| Crystal | Symmetry | System | Functional | Remark | Result |
|---|---|---|---|---|---|
| hydroxylated (-111) surface of monoclinic ZrO2 with 4.5 bridging OH groups per nm² | - | surface Zr atom (bonded to 6 O, and to Cl of the adsorbate; 1.6 Å below the adsorbate-free surface's top heavy atom) beside the adsorbed product of the step O-H* + SiH2Cl2 → O-SiH2Cl* + HCl, coverage 0.75 per nm² | PBEsol ΔSCF on r²SCAN+rVV10 geometries | its lab check passed, but had no case like this; the product may have lower forms; less sure for a transition metal in a compound | Zr 3d5/2 binding energy shift relative to the substrate peak 0.01 eV |
| trimethylsilylated α-cristobalite SiO2(101) (2.4 OSiMe3/nm², 2.4 OH/nm²) | - | band of the symmetric C-H stretch of CH3 bonded to Si (the lower in wavenumber of 2 such; one mode per cell) at the reacting site after the step O-H* + HfCl4 → O-HfCl3* + HCl, 1.6 nm² cell | r²SCAN+rVV10 | one of several forms of this termination; the product may have lower forms | mean length of the bonds involved in the stretch 1.100 Å; Cartesian interatomic force constant along the bond 28.3 eV/Å² |
| Br-doped 2H-WSe2 (P63/mmc) with 1% of Se sites substituted (3.2×10²⁰ cm⁻³) | - | bulk layered crystal, periodic array of neutral dopants, at the undoped r2SCAN+rVV10 lattice, no spin-orbit coupling | r²SCAN on r²SCAN+rVV10 geometries | the same calculation in HSE06 missed its lab check | m*e,opt of the undoped host in the RBA at matched carrier density 0.544 m0; rigid-band unscreened plasma energy of the pristine host at equal electron density 0.904 eV |
| alpha-Al2O3 | R-3c | La on Al's site next to a vacancy of O, net spin 1 μB at charge +3 and 0 μB at charge +2 | DD-r²SCAN | - | triple donor level (+2/+3) above Ev 1.31 eV; triple donor level (+2/+3) below Ec 8.84 eV |
| MgZn3Se4 | P-43m | Fe_Mg, an ordered alloy | r²SCAN with HSE06 band edges | less sure for a partly filled d or f shell; a charge may not be stable; the host's gap may be too narrow; this method missed its lab check | acceptor level (−1/0) above Ev 2.59 eV; acceptor level (−1/0) below Ec 0.05 eV |
| PtSSe-on-PtS2 bilayer, AbC CbA stacked, with the PtSSe layer ordered Se-Pt-S upward | - | sites lettered from the bottom, anions in capitals, strained to a common lattice | DFT (LDA) | not checked against measurements | stacking energy ΔE_stack relative to the AbC AcB registry 121.75 meV per unit cell; interlayer distance between facing atomic planes 3.689 Å; electrostatic potential step Δφ across the slab (vacuum above minus below) -592.6 mV |
| gaseous Ir(NMe2)2 | - | name: bis(dimethylamido)iridium | G0W0@ωB97X-D3(BJ)//ωB97X-D3(BJ) | not checked against measurements | ionisation energy of occupied level 13, counted from the highest, degenerate levels grouped 15.1 eV; ionisation energy of occupied level 14, counted from the highest, degenerate levels grouped 15.5 eV; ionisation energy of occupied level 15, counted from the highest, degenerate levels grouped 15.6 eV; ionisation energy of occupied level 16, counted from the highest, degenerate levels grouped 16.3 eV; ionisation energy of occupied level 17, counted from the highest, degenerate levels grouped 19.9 eV; ionisation energy of occupied level 18, counted from the highest, degenerate levels grouped 20.4 eV |
| otherwise H-covered Si(001)-2×1 with rebonded SB steps | - | reaction Ge2H6(g) → Ge2H5* + H* (dissociative adsorption) at the two atoms of the upper terrace's last dimer (bare Si and bare Si), 4.73 nm² cell | transition-state theory on HSE06-D3(BJ)//r²SCAN+rVV10 with a ωB97M-V cluster correction | r2SCAN+rVV10 missed its lab check on barriers | log10 of the rate constant in s⁻¹ from the adsorbed state at 800 °C 11.1; log10 of the rate constant in s⁻¹ from the adsorbed state at 1000 °C 11.2 |